{"compound": "cubic perovskite SrSiO3", "system": "chromium atom occupying a silicon lattice site (CrSi), 1 of 8 replaced", "method": "optB86b-vdW", "net μ_spin per cell [μB]": 2.002, "maximum spin magnetic moment on a single atom [μB]": 1.912}
{"compound": "tetragonal TaC", "space_group": "I4/mmm", "system": "neutral carbon vacancy (VC), (001)-oriented, in-plane biaxial strain of -1.6%, supercell size 32 atoms", "method": "GGA-PBEsol", "mean outward displacement of first-shell atoms from the defect site [Å]": 0.023, "largest atomic shift in the host crystal [Å]": 0.035}
{"compound": "monoclinic Ge3Te4 (010) surface", "space_group": "C2/m", "system": "9.9 Å slab", "method": "GAM", "remark": "doubtful: the cells may differ in a second way, such as a distortion that only some of them made, so their differences needn't come from the stated change", "work function φ [eV]": 4.5}
{"compound": "orthorhombic W3NbS6Se2", "space_group": "Imm2", "system": "neutral sulfur vacancy (VS) (next to 1 Nb and 2 W), 24-site supercell, all Δμ = 0 relative to the elemental phases", "method": "r²SCAN+D3(BJ)", "defect formation energy [eV]": 3.6}
{"compound": "PdAuCu3", "space_group": "C2/c", "system": "(001) surface, 6.5 Å film", "method": "WC", "density of states within about 0.2 eV of the Fermi energy [states/eV per atom]": 0.314}
{"compound": "trigonal ZnCdBa2O2S2", "space_group": "P3m1", "method": "SevenNet-0+D3(BJ) (machine-learned potential)", "formation enthalpy [eV per atom]": -1.8}
{"compound": "Fe2P2O7", "space_group": "C2/m", "system": "Ag substituting for Fe, 1 in 6", "method": "PBEsol+DMFT", "largest persistent d-electron local moment in the paramagnet [μB]": 3.865, "largest instantaneous d-shell magnetic moment [μB]": 3.882}
{"compound": "monoclinic In6PSb5", "space_group": "Cm", "system": "neutral indium vacancy (VIn) (site 5 of 6), 36-site supercell, all Δμ = 0 relative to the elemental phases", "method": "r²SCAN", "remark": "doubtful", "defect formation energy [eV]": 2.7}